According to PBEsol ΔSCF on HSE06 geometries, an Al atom (bonded to 1 O at 1.76 Å, 2 N at 1.85 to 1.87 Å and 1 F at 1.91 Å; bonded to the added F; 0.8 Å into the Al0.25Ga0.75N from the interface at the Ga face (0001) of Al0.25Ga0.75N) at an N vacancy with added F (charge +2; 1.4 Å into the Al0.25Ga0.75N from the interface at the Ga face (0001) of Al0.25Ga0.75N) in a stack of Al2O3/Al0.25Ga0.75N(0001) interface (remark: atoms' shifts narrowly missed their lab check; one small model of the interface; the glass has partly ordered; the frozen core made Al's shifts 12% off in test molecules) has a ΔBE(Al 2p) vs. the interior average of defect-free Al0.25Ga0.75N of 1.73 eV, an Al 2p initial-state shift with respect to the average binding energy in the interior of the Al0.25Ga0.75N without the defect of 1.41 eV and a ΔEB(Al 2p), final-state component, referred to the average line inside the Al0.25Ga0.75N in the defect-free structure of 0.32 eV.

According to HSE06 ΔSCF, an Al atom (bonded to 5 O at 1.80 to 1.90 Å; 2.3 Å from the defect's centre; 0.8 Å into the amorphous Al2O3 from the interface) at an O vacancy (charge 0; at the interface) in a stack of orthorhombic Hf0.5Zr0.5O2(100) on amorphous Al2O3 (remark: atoms' shifts narrowly missed their lab check; one small model of the interface; the alloy is an ordered stand-in; the frozen core made Al's shifts 12% off in test molecules) has an EB(Al 2p, with defect) − EB(Al 2p, same atom without defect) of -0.07 eV.

According to HSE06 ΔSCF, an Al atom (bonded to 4 O at 1.73 to 1.86 Å; 1.9 Å from the defect's centre; 0.2 Å into the amorphous InGa3Zn2O8 from the interface) at N on O's site with added H (charge +4; spin moment 2 μB; 0.4 Å into the amorphous InGa3Zn2O8 from the interface) in a stack of amorphous Al2O3 on amorphous InGa3Zn2O8 (remark: atoms' shifts narrowly missed their lab check; one small model of the interface; the mean of any spin-split line; includes a wider rearrangement of the stack; an unsure alignment; the frozen core made Al's shifts 12% off in test molecules) has an EB(Al 2p, with defect) − EB(Al 2p, same atom without defect) of 0.26 eV.

At the PBEsol ΔSCF on r2SCAN geometries level, Si on Al's site next to interstitial H in rhombohedral LaAlO3 (space group R-3c) (charge 0, atom: Al with 1 H at 1.82 Å and 6 O at 1.86 to 2.34 Å, 1.8 Å from the defect) (remark: such values missed their lab check, which had only other elements) shows a ΔEB(Al 2p) relative to the perfect crystal of 0.12 eV.

According to PBEsol ΔSCF on r2SCAN geometries, a complex of B-site Al and B-site C in hexagonal BN (at the measured lattice, charge +1, atom: Al with 4 N at 1.74 to 2.04 Å, part of the defect) (remark: such values missed their lab check, which had only other elements) has an Al 2p core-level shift with respect to Al_B in the 0 charge state of 1.25 eV.

According to r2SCAN ΔSCF on HSE06 geometries, an Al atom (bonded to 5 O at 1.74 to 2.03 Å; 3.8 Å from the defect's centre; 1.4 Å into the amorphous Al2O3 from the interface) at an O vacancy with 2 N in place of 2 O beside it (charge +4; 0.9 Å into the amorphous Al2O3 from the interface) in a stack of amorphous Al2O3 on cubic bixbyite In2O3(001) (remark: atoms' shifts narrowly missed their lab check; one small model of the interface; includes a wider rearrangement of the stack; atoms move off their sites; the frozen core made Al's shifts 12% off in test molecules) has an EB(Al 2p, with defect) − EB(Al 2p, same atom without defect) of 1.34 eV.

At the PBEsol ΔSCF on HSE06 geometries level, an Al atom (bonded to 1 F at 1.76 Å and 4 O at 1.78 to 2.03 Å; bonded to the added F; 0.7 Å into the amorphous Al2O3 from the interface) at an O vacancy with added H and F (charge +2; 0.6 Å into the amorphous InGaZnO4 from the interface) in a stack of non-crystalline Al2O3 layer over a non-crystalline InGaZnO4 underlayer (remark: atoms' shifts narrowly missed their lab check; one small model of the interface; includes a wider rearrangement of the stack; an unsure alignment; the frozen core made Al's shifts 12% off in test molecules) shows an aluminum 2p binding energy minus its average over the interior of the amorphous Al2O3 lacking the defect of 0.77 eV, an Al 2p core-level shift in the initial-state approximation, relative to the average for atoms inside the amorphous Al2O3 in the absence of the defect of 0.82 eV and a final-state term in ΔEB(Al 2p), taking the interior mean of the defect-free amorphous Al2O3 as zero of -0.05 eV.

According to r2SCAN ΔSCF, an Al atom (bonded to 3 O at 1.75 to 1.86 Å and 1 N at 1.83 Å; bonded to the added N; 2.9 Å into the amorphous Al2O3 from the electrode's outer plane) at N on O's site (1.9 Å into the amorphous Al2O3 from the electrode's outer plane) in a stack of amorphous Al2O3 between TiN(001) electrodes with 5.2 more O per nm² (remark: atoms' shifts narrowly missed their lab check; one small model of the interface; the stack has a lower, rebuilt form; the frozen core made Al's shifts 12% off in test molecules) has an EB(Al 2p, with defect) − EB(Al 2p, same atom without defect) of -0.66 eV.

At the r2SCAN ΔSCF level, an Al atom (bonded to 1 Cl at 2.24 Å and 8 Ti at 2.66 to 3.20 Å; bonded to the added Cl; 0.3 Å into the electrode from the electrode's outer plane) at Cl on O's site (1.9 Å into the amorphous HfO2 from the electrode's outer plane) in a stack of metal-insulator-metal stack (amorphous HfO2, Ti3AlC(001) electrodes) (remark: atoms' shifts narrowly missed their lab check; one small model of the interface; the stack's own moments are left out; the frozen core made Al's shifts 12% off in test molecules) shows an EB(Al 2p) − mean EB(Al 2p, defect-free electrode interior) of 0.43 eV.

At the r2SCAN ΔSCF on HSE06 geometries level, an Al atom (bonded to 1 H at 1.73 Å and 4 N at 1.93 to 1.97 Å; bonded to the added H; 4.0 Å into the Al0.25Ga0.75N from the interface at the N face (000-1) of Al0.25Ga0.75N) at interstitial H (charge -1; 4.5 Å into the Al0.25Ga0.75N from the interface at the N face (000-1) of Al0.25Ga0.75N) in a stack of SiO2 on polar-face Al0.25Ga0.75N (remark: atoms' shifts narrowly missed their lab check; one small model of the interface; the frozen core made Al's shifts 12% off in test molecules) shows a ΔBE(Al 2p) vs. the interior average of defect-free Al0.25Ga0.75N of -0.67 eV.

At the r2SCAN ΔSCF level, a complex of Si-site Al and an interstitial Na atom in α-quartz SiO2 (charge 0, atom: Al with 4 O at 1.70 to 1.77 Å, part of the defect) (remark: such values missed their lab check, which had only other elements) shows an Al 2p core-level shift with respect to Al_Si in the -1 charge state of 1.24 eV, an initial-state Al 2p binding-energy shift with respect to the Al_Si defect with charge -1 of 1.24 eV and a final-state component of the Al 2p CLS (vs. Al_Si with q = -1) of 0.00 eV.

At the LAK ΔSCF on r2SCAN geometries level, an Al atom (bonded to 5 O at 1.79 to 2.04 Å; 4.8 Å into the amorphous Al2O3 from the electrode's outer plane) in a stack of amorphous Al2O3 between Mo(110) electrodes (remark: atoms' shifts narrowly missed their lab check; one small model of the interface; the stack has a lower, rebuilt form; the shift's zero is unsure by a few tenths of an eV; the frozen core made Al's shifts 12% off in test molecules) shows an Al 2p XPS chemical shift referenced to the average binding energy of amorphous Al2O3 sites 3 to 5.5 Å from the metal of -0.05 eV.

According to PBEsol ΔSCF on HSE06 geometries, an Al atom (bonded to 5 O at 1.76 to 2.22 Å; 2.4 Å from the defect's centre; 4.2 Å into the amorphous Al2O3 from the interface) at an O vacancy (charge +2; 3.0 Å into the amorphous Al2O3 from the interface) in a stack of amorphous ZrO2 on amorphous Al2O3 (remark: atoms' shifts narrowly missed their lab check; one small model of the interface; includes a wider rearrangement of the stack; the frozen core made Al's shifts 12% off in test molecules) has an aluminum 2p binding energy minus its average over the interior of the amorphous Al2O3 lacking the defect of 0.56 eV, an Al 2p core-level shift in the initial-state approximation, relative to the average for atoms inside the amorphous Al2O3 in the absence of the defect of 0.68 eV and a final-state term in ΔEB(Al 2p), taking the interior mean of the defect-free amorphous Al2O3 as zero of -0.12 eV.

At the r2SCAN ΔSCF on HSE06 geometries level, an Al atom (bonded to 4 O at 1.73 to 1.83 Å; 2.4 Å from the defect's centre; 0.8 Å into the amorphous Al2O3 from the interface) at an O vacancy with added H (charge +3; 1.2 Å into the amorphous In3GaZn2O8 from the interface) in a stack of non-crystalline Al2O3 layer over a non-crystalline In3GaZn2O8 underlayer (remark: atoms' shifts narrowly missed their lab check; one small model of the interface; includes a wider rearrangement of the stack; atoms move off their sites; the passivant doesn't stay bonded at the defect; the frozen core made Al's shifts 12% off in test molecules) shows an aluminum 2p binding energy minus its average over the interior of the amorphous Al2O3 lacking the defect of 1.69 eV.

At the PBEsol ΔSCF on HSE06 geometries level, an Al atom (bonded to 1 H at 1.70 Å and 4 As at 2.44 to 2.76 Å; bonded to the added H; 3.9 Å into the Al0.25Ga0.75As from the interface) at interstitial H (charge -1; 4.8 Å into the Al0.25Ga0.75As from the interface) in a stack of pseudomorphic Al0.25Ga0.75As on GaAs(001) (remark: atoms' shifts narrowly missed their lab check; one small model of the interface; the alloy is an ordered stand-in; the frozen core made Al's shifts 12% off in test molecules) shows a ΔBE(Al 2p) vs. the interior average of defect-free Al0.25Ga0.75As of -0.68 eV, an Al 2p initial-state shift with respect to the average binding energy in the interior of the Al0.25Ga0.75As without the defect of -0.71 eV and a ΔEB(Al 2p), final-state component, referred to the average line inside the Al0.25Ga0.75As in the defect-free structure of 0.03 eV.

According to HSE06 ΔSCF on r2SCAN geometries, Ga on Al's site next to La on Al's site in alpha-Al2O3 (space group R-3c) (charge -2, atom: Al with 6 O at 1.86 to 1.96 Å, 2.9 Å from the defect) (remark: such values missed their lab check, which had only other elements) has a ΔEB(Al 2p) relative to the perfect crystal of -1.11 eV.

According to HSE06 ΔSCF, an Al atom (bonded to 4 O at 1.75 to 1.79 Å; 3.2 Å from the defect's centre; 1.7 Å into the amorphous Al2O3 from the interface) at a Si dangling bond (backed by two Si and one O) with P in place of the Si (charge -1; spin moment 1 μB; 0.8 Å into the Si from the interface) in a stack of Al2O3 on Si(001) (remark: atoms' shifts narrowly missed their lab check; one small model of the interface; the mean of any spin-split line; includes a wider rearrangement of the stack; the frozen core made Al's shifts 12% off in test molecules) has an EB(Al 2p, with defect) − EB(Al 2p, same atom without defect) of -0.46 eV.

At the r2SCAN ΔSCF level, a complex of substitutional Al and an interstitial Ni atom in Si (charge -1, atom: Al with 4 Si at 2.38 to 2.48 Å and 1 Ni at 2.39 Å, part of the defect) (remark: such values missed their lab check, which had only other elements; one k-point can split like atoms by about 0.3 eV) shows an Al 2p core-level shift with respect to Al_Si in the -1 charge state of 0.12 eV, an initial-state Al 2p binding-energy shift with respect to the Al_Si defect with charge -1 of 0.14 eV and a final-state component of the Al 2p CLS (vs. Al_Si with q = -1) of -0.02 eV.

According to PBEsol ΔSCF on r2SCAN geometries, C on N's site next to Sc on Al's site in wurtzite AlN (space group P63mc) (charge +3, atom: Al with 4 N at 1.81 to 2.34 Å and 1 C at 2.00 Å, 2.0 Å from the defect) (remark: such values missed their lab check, which had only other elements; an unsure alignment) has a ΔEB(Al 2p) relative to the perfect crystal of 1.51 eV.

At the PBEsol ΔSCF on r2SCAN geometries level, Al on Zr's site next to La on Hf's site in HfZrO4 (space group Pc) (polar orthorhombic phase, Hf and Zr in alternate (001) planes, charge -2, atom: Al with 5 O at 1.81 to 2.01 Å, part of the defect) (remark: such values missed their lab check, which had only other elements) shows an Al 2p core-level shift with respect to Al_Hf in the -1 charge state of -0.22 eV.

According to HSE06 ΔSCF on r2SCAN geometries, a complex of Al-site Be and As-site O in AlAs (charge 0, atom: Al with 1 O at 1.92 Å and 3 As at 2.46 to 2.52 Å, 1.9 Å from the defect) (remark: such values missed their lab check, which had only other elements; one k-point can split like atoms by about 0.3 eV) has a ΔEB(Al 2p) relative to the perfect crystal of 0.96 eV.

According to PBEsol ΔSCF on HSE06 geometries, an Al atom (bonded to 3 O at 1.78 to 1.86 Å and 1 Al at 2.67 Å; 1.6 Å from the defect's centre; 4.0 Å into the amorphous Al2O3 from the interface) at an O vacancy (charge -2; 5.2 Å into the amorphous Al2O3 from the interface) in a stack of non-crystalline Al2O3 layer over a non-crystalline SiO2 underlayer (remark: atoms' shifts narrowly missed their lab check; one small model of the interface; the frozen core made Al's shifts 12% off in test molecules) has an EB(Al 2p, with defect) − EB(Al 2p, same atom without defect) of -2.25 eV, an initial-state term of ΔEB(Al 2p) relative to the same atom in the defect-free model of -1.68 eV and a contribution of final-state screening to the aluminum 2p XPS shift compared with the same atom without the defect of -0.57 eV.

According to PBEsol ΔSCF on HSE06 geometries, an Al atom (bonded to 2 O at 1.78 to 1.84 Å, 1 C at 2.00 Å and 1 Al at 2.49 Å; 2.0 Å from the defect's centre; 1.1 Å into the amorphous Al2O3 from the interface at the C face (000-1) of 4H-SiC) at an O vacancy (charge -2; 1.8 Å into the amorphous Al2O3 from the interface at the C face (000-1) of 4H-SiC) in a stack of Al2O3/4H-SiC(0001) (remark: atoms' shifts narrowly missed their lab check; one small model of the interface; the frozen core made Al's shifts 12% off in test molecules) has an EB(Al 2p, with defect) − EB(Al 2p, same atom without defect) of -2.23 eV, an initial-state term of ΔEB(Al 2p) relative to the same atom in the defect-free model of -1.74 eV and a contribution of final-state screening to the aluminum 2p XPS shift compared with the same atom without the defect of -0.49 eV.